Simulation summary

Crystal  Symmetry  System  Functional  Remark  Result
reaction Al(CH3CH(CH2)CH3)(dmap)* → Al(CH3CH(CH2)CH3)* + dmap* on Al-terminated NiAl(100)  -  dmap: 1-dimethylamino-2-propoxide  harmonic transition-state theory on rev-vdW-DF2  this method missed its lab check on barriers; DFT didn't follow the whole path  log10 of the forward rate constant in s⁻¹ (200 °C) 4.9; log10 of the forward rate constant in s⁻¹ (300 °C) 6.3; log10 of the forward rate constant in s⁻¹ (400 °C) 7.3; log10 of the backward rate constant in s⁻¹ (300 °C, per site at unit coverages) 3.4
O atom in an interstitial position near the boundary between orthorhombic Hf0.5Zr0.5O2(100) and amorphous SiO2  -  in a-SiO2, 1.3 Å from interface 1, nearest neighbours 1 O + 1 Si (q = 0) and 1 Hf + 1 Si (q = -2)  r2SCAN  one site in one model; shallow levels aren't counted  stable charge with the Fermi level at the VBM of orthorhombic Hf0.5Zr0.5O2 0.00 e; stable charge with the Fermi level at the CBM of orthorhombic Hf0.5Zr0.5O2 -2 e
4H-SiC  P63mc  C vacancy defect next to a substitutional Ge impurity at the Si site (VC–GeSi), on a hexagonal Si lattice site and a quasi-cubic C lattice site, total spin moment 1 μB in the -1 charge state and 0 μB in the -2 charge state  DD-r2SCAN  such barriers missed their lab check, and real ones can be far lower  classical capture barrier from the configuration-coordinate curves (electron capture at charge -1) 0.01 eV; Marcus capture barrier (electron capture at charge -1) 0.00 eV; Marcus capture barrier (hole capture at charge -2) 1.83 eV
MgAl2O4 spinel  -  Bi on Al's site  G0W0 from r2SCAN + r2SCAN relaxation energies  spin-orbit coupling matters here, and is left out; a charge may not be stable; the host's gap may be too narrow; not converged with the cell's size; not checked against measurements  transition level above valence band (0/-1) 7.14 eV; transition level above valence band (-1/-2) 7.01 eV
the reaction Al(N(CH3)2)2I* → Al(N(CH3)2)2* + I* on Al/Cu-terminated η2-CuAl(001) (axes b < c < a)  -  -  rev-vdW-DF2  this method puts whole depositions too far uphill  reaction energy (each species adsorbed separately) -0.05 eV
first intermediate species in the splitting of the Si–O linkage of Si(OSiH3)F2–OSiH3 (a molecular cluster model of SiO2) by H3PO4 attack in water  -  4 further explicit waters, etchant at 1 mol/L, associative path; at this point: adduct  B3LYP-D4/C-PCM  -  Si-O distance (bond to the leaving group) 1.665 Å
gaseous RhCp(CO)2  -  name: dicarbonyl(cyclopentadienyl)rhodium  binary-encounter-Bethe (BEB) theory on G0W0 levels//ωB97X-D3(BJ)  not checked against measurements  peak total electron-impact ionization cross section 24.1 Å²; electron energy at the peak of the ionization cross section 79 eV
fluorinated monoclinic ZrO2(-111), with 18.0 F per nm²  -  ligand transfer F* + TiCl4 → Cl* + TiFCl3, which hands Cl to a top Zr atom (originally bonded to 5 F and 3 O; already with 1 Cl in place of as many F), 1.33 nm² cell  rev-vdW-DF2//r2SCAN+rVV10  not checked against measurements; the ligand ends on another atom; the starting surface has a lower form; the surface is metastable, as it has a lower form  reaction energy (from the separated reactants to the separated products) 0.09 eV; desorption energy of the gaseous product 0.06 eV
gaseous HMe-amd  -  name: N,N'-dimethylacetamidine  binary-encounter-Bethe (BEB) theory on G0W0 levels//ωB97X-D3(BJ)  this method missed its lab check  peak total electron-impact ionization cross section 16.2 Å²
amorphous In-Ga-Zn oxide (In:Ga:Zn = 3:1:1)  -  O atom (neighbours In at 2.03 Å (which has 5 O), In at 2.04 Å (5 O), In at 2.16 Å (6 O); 3.88 Å from the defect) at an O vacancy (charge 0; the missing O was bonded to 1 In and 2 Ga; nearest metals In at 1.4 Å, Ga at 1.8 Å, Ga at 2.3 Å, In at 3.5 Å and In at 3.5 Å)  LAK with a full core hole on r2SCAN geometries  such values missed their lab check; a learned potential made the glass; it may ionize in a larger cell  shift of the onset of the O K-edge absorption (relative to the same atom without the defect) -0.44 eV; shift of the centroid of the O K-edge absorption (relative to the same atom without the defect) 0.25 eV
Si(111), with one OH on each top Si atom  -  ordered monolayer of the aminosilane C16H37NSi (O-H* + R-SiMe2(NMe2) → O-SiMe2R* + HNMe2, R = dodecyl)  optB88-vdW on rev-vdW-DF2 geometries  this kind of calculation missed its lab check; at one density or more, includes a rearrangement of the surface  packing density with the lowest energy per molecule (out of 2.23, 2.61 and 3.13) 2.61 molecules/nm²
AbC BaC-stacked SnSSe on SnS2, with SnSSe ordered Se-Sn-S from the bottom  -  sites labeled bottom to top, uppercase for anions and lowercase for cations, strained to the same lattice parameter  HSE06 on r2SCAN+rVV10 geometries  not checked against measurements  calculated band gap 1.44 eV
beta-Ga2O3  C2/m  O vacancy defect next to a substitutional Zr impurity at the Ga site (VO–ZrGa), CN(Ga site) = 6 O at 2.00 Å on average, CN(O site) = 3 Ga at 1.87 Å on average, total moment 0 μ_B in the +1 charge state and 1 μ_B in the 0 charge state  DD-r2SCAN  the pair isn't bound at some charges; the host also self-traps holes; from an extrapolated curve; such barriers missed their lab check, and real ones can be far lower  Marcus capture barrier (hole capture at charge 0) 2.13 eV
ordered Hf0.5Zr0.5O2  Pc  substitutional W impurity at the Hf site next to a substitutional Al impurity at the Zr site (WHf–AlZr), polar orthorhombic phase, Hf and Zr in alternate (001) planes, charge 0, spin 1/2, about C1 symmetry, nucleus: Zr with 7 O at 2.03 to 2.31 Å, 3.45 Å from the atom with the most spin  DD-PBE0 on HSE06 geometries  -  net spin on the atom (in its Voronoi cell) 0.001 electrons
short-circuited Pt(111)/Hf0.5Zr0.5O2(111)/Pt(111) capacitor with the film in the ferroelectric Pca2_1 phase  -  6 cation planes thick, ordered alloy, fcc Pt strained to fit the film, abrupt single-domain model, polarization counted from cubic fluorite, with 1 O added for each outermost cation at its top interface, polarized away from the top interface  RPBE on r2SCAN+rVV10 geometries  not checked against measurements; an electrode reconstructed; an electrode reconstructed in the reference capacitor  shift of the top interface's electron barrier from the stoichiometric interface's 0.60 eV
Ru(EtCp)2 adsorbed on chlorinated rutile TiO2(110), with 2.6 terminal Cl and 2.6 bridging Cl per nm²  -  intact molecule, surface coverage 0.87 nm^-2  r2SCAN+rVV10  the gap nearly closes, so it's sensitive to the cell and method  deformation energy of the surface 0.11 eV; deformation energy of the adsorbate 0.08 eV; interaction energy of the deformed adsorbate and surface -1.29 eV; nonlocal dispersion term of the adsorption energy -0.74 eV
Si3H8* → SiH3SiH2SiH2* + H* step on RhSi(011) with Si termination, MnP prototype, axes b < a < c, and 8.8 Cl per nm² preadsorbed  -  in-plane cell area 1.58 nm²  r2SCAN+rVV10//rev-vdW-DF2  the same calculation in rev-vdW-DF2 missed its lab check on clean surfaces' barriers; the barrier may be too low, as DFT didn't follow the whole path  activation barrier from the adsorbed reactant 0.05 eV; reverse activation barrier from the separately adsorbed products 1.68 eV; energy of the transition state relative to the gas-phase reactant -0.78 eV
bare θ-TaN(0001), ending in Ta  -  Cl atom (bonded to 3 Ta of the surface; one of 2 alike) of reacted HfCl4 (split into Cl2Hf (on Ta) and 2 × Cl (on Ta)), adsorbed at an areal density of 1.12/nm²  r2SCAN+rVV10  the surface is metastable, as it has a lower form; other products may be lower  shortest bond length Cl-Ta (to the surface) 2.49 Å; longest bond length Cl-Ta (to the surface) 2.57 Å; height above the adsorbate-free surface's top heavy atom 1.8 Å
reaction Rh(acac)(cod)* + O* → Rh(cyclo[CH2CH2CHCHCH2CHCHCH])(acac)* + OH* on Rh(100)  -  acac: acetylacetonate, cod: 1,5-cyclooctadiene  harmonic transition-state theory on r2SCAN+rVV10//rev-vdW-DF2  the same calculation in rev-vdW-DF2 missed its lab check on barriers  log10 of the forward rate constant in s⁻¹ (200 °C, per site at unit coverages) -1.7; log10 of the forward rate constant in s⁻¹ (300 °C, per site at unit coverages) 0.8; log10 of the forward rate constant in s⁻¹ (400 °C, per site at unit coverages) 2.6; log10 of the backward rate constant in s⁻¹ (300 °C, per site at unit coverages) -2.2
amorphous indium zinc oxide with an atomic In:Zn ratio of 2:1  -  O atom (bonded to 2 In and 1 Zn at 1.88 to 2.07 Å), melt-quench model no. 4, without defects  r2SCAN with semicore states  such values missed their lab check; a learned potential made the glass  quadrupole coupling C_Q of ¹⁷O 5.22 MHz
amorphous In-Zn oxide (In:Zn = 1:3)  -  O atom (bonded to 2 In and 2 Zn; 3.11 Å from the defect) at an O vacancy holding two H (charge +2; as one H on metal and a hydroxyl; the missing O was bonded to 1 In and 3 Zn; nearest metals In at 1.9 Å, Zn at 2.2 Å, Zn at 2.2 Å, Zn at 2.3 Å and In at 3.3 Å)  r2SCAN  such values missed their lab check; a learned potential made the glass  quadrupole coupling C_Q of ¹⁷O -2.76 MHz; field-gradient asymmetry η 0.82
a-In–Ga–Zn–O with cation ratio In:Ga:Zn = 1:2:1  -  O atom (neighbours Ga at 1.82 Å (which has 4 O), Zn at 2.03 Å (4 O), In at 2.11 Å (6 O)), defect-free, melt-quenched sample 8, broadened by 1 eV, energy scale aligned to the experimental peak of ZnO  r2SCAN with a full core hole  not checked against measurements; a learned potential made the glass  peak cross-section of the O K-edge absorption (1st of 3 peaks) 0.97 Mb; peak cross-section of the O K-edge absorption (2nd of 3 peaks) 0.96 Mb; peak cross-section of the O K-edge absorption (3rd of 3 peaks) 0.41 Mb
SiHMe3 adsorbed on bare Cu(100)  -  coverage 0.99 per nm², intact  r2SCAN+rVV10  -  shortest bond from adsorbate H to surface Cu 1.70 Å; largest change in Si-H bond length on adsorption 0.048 Å
monoclinic HfO2  P21/c  Ba on Hf's site next to S on O's site, charge -1, spin 1/2, on the O site with 3 Hf at a mean 2.08 Å, about C1 symmetry, nucleus: O with 4 Hf at 2.14 to 2.29 Å, 2.89 Å from the atom with the most spin  HSE06  this charge is never the stable one  net p spin on the atom (in its PAW sphere) 0.009 electrons